[RPBE] Co in Fm-3m, W on Co's site (remark: this method missed its lab check): isotropic principal value of the elastic dipole (positive if it expands the crystal) = 4.7 eV
[r²SCAN] Al in Fm-3m, Ni_Al (remark: the same calculation in PBEsol missed its lab check): isotropic principal value of the elastic dipole (positive if it expands the crystal) = -5.3 eV
[PBEsol] osbornite (TiN), Al_Ti (remark: not checked against measurements): isotropic principal value of the elastic dipole (positive if it expands the crystal) = -2.9 eV
[r²SCAN] cubic diamond (C), In_C, in its lowest form at each charge: isotropic principal value of the elastic dipole (positive if it expands the crystal) (charge -1, Fermi level at the valence band top) = 47.2 eV
[HSE06] 3C-SiC, Mg_Si, in its lowest form at each charge (remark: not checked against measurements): isotropic principal value of the elastic dipole (positive if it expands the crystal) (charge -2, Fermi level at the valence band top) = 11.9 eV
[r²SCAN] Au in Fm-3m, Ag on Au's site (remark: the same calculation in PBEsol missed its lab check): isotropic principal value of the elastic dipole (positive if it expands the crystal) = -0.3 eV
[r²SCAN] MgO in Fm-3m, Nb on Mg's site, in its lowest form at each charge (remark: not checked against measurements): isotropic principal value of the elastic dipole (positive if it expands the crystal) (charge +3, Fermi level at the valence band top) = 12.8 eV
[DD-r2SCAN] ZB GaAs, Si_As, in its lowest form at each charge: isotropic principal value of the elastic dipole (positive if it expands the crystal) (charge -1, Fermi level at the valence band top) = -0.3 eV
[r²SCAN] diamond cubic Si in Fd-3m, Znᵢ, in the lowest form on its migration path (remark: this method missed its lab check): isotropic principal value of the elastic dipole (positive if it expands the crystal) (charge 0) = 5.6 eV
[RPBE] fcc Ag, Hᵢ, in the lowest form on its migration path (remark: a rival form or path lies close; the same calculation in PBEsol missed its lab check): isotropic principal value of the elastic dipole (positive if it expands the crystal) = 1.5 eV
[r²SCAN] Ta in Im-3m, Zn on Ta's site (remark: the same calculation in PBEsol missed its lab check): isotropic principal value of the elastic dipole (positive if it expands the crystal) = -4.2 eV
[r²SCAN] zinc blende SiGe, vanadium interstitial, an ordered alloy, in its lowest form at each charge (remark: not checked against measurements): isotropic principal value of the elastic dipole (positive if it expands the crystal) (charge +2, Fermi level at the valence band top) = 5.5 eV
[PBEsol] Cu in Fm-3m, (V_Cu + Ni_Cu) complex, in the lowest form on its migration path (remark: a rival form or path lies close; this method missed its lab check): isotropic principal value of the elastic dipole (positive if it expands the crystal) = -5.4 eV
[RPBE] body-centered cubic Nb, Mg_Nb (remark: the same calculation in PBEsol missed its lab check): isotropic principal value of the elastic dipole (positive if it expands the crystal) = 2.2 eV
[r²SCAN] face-centered cubic Ir, Ga_Ir (remark: the same calculation in PBEsol missed its lab check): isotropic principal value of the elastic dipole (positive if it expands the crystal) = -0.1 eV
[RPBE] Mo in Im-3m, Ir on Mo's site (remark: the same calculation in PBEsol missed its lab check): isotropic principal value of the elastic dipole (positive if it expands the crystal) = -2.0 eV